Simulation summary

Compound; Space group; Functional; Remark; Formation energy [eV/atom]
Ba3Sr4O7; Immm; r²SCAN; -; -2.8
BeCdPo2; Pmn21; GGA-PBEsol; -; -0.1
K2H2S; C2/c; PET-MAD-S 1.6 (machine-learned potential); -; -0.8
Sr2VWO6; Fm-3m; HSE; "not the ground state; doubtful"; -2.7
HfZrPtN; P-6m2; MACE-MPA-0 (machine-learned potential); -; -1.3
V3NbRu2; P4/mmm; HSE; doubtful: it includes the strain energy of another functional's geometry; -0.3
LaY3Te4F4; P2/m; GGA-PBEsol; -; -2.5
Hf4AuGa; I422; vdW-DF3-opt2; -; -0.3
NaInO2; R-3m; MACE-MPA-0 (machine-learned potential); -; -1.8
RbKCd2As2; P-3m1; r²SCAN; -; -0.5
strontium gallate (SrGa2O4); P2_1; r²SCAN; -; -2.5
V3Pd4; P6/mmm; PET-MAD-S 1.6 (machine-learned potential); -; -0.1
ZrPdNiGe; F-43m; r²SCAN; -; -0.5
HfWCu; P4/nmm; MS-PBEl; -; -0.1
Hg4Se2STe; Amm2; BEEF-vdW; -; 0.0
TiV2Ga4; I4/mmm; SG4; -; -0.4
thallium hafnium bromide (Tl2HfBr6); C2/m; GAM; -; -1.2
SrFe2SiP; I4mm; HSE; -; -0.1
ZnSc4Zr; P4/mmm; GGA-PBEsol; -; -0.1
ScAs3Se4Te2; Cm; r2SCAN+D3(BJ); -; -0.5
LiAu2Si; Fm-3m; AM05; -; -0.3
CdHg3Te4; R3m; HSE; doubtful: it includes the strain energy of another functional's geometry; -0.4
Zr2TiSb; P4/mmm; SevenNet-l3i5 (machine-learned potential); -; -0.4
HgZn3O4; P-4m2; MACE-MPA-0 (machine-learned potential); -; -1.2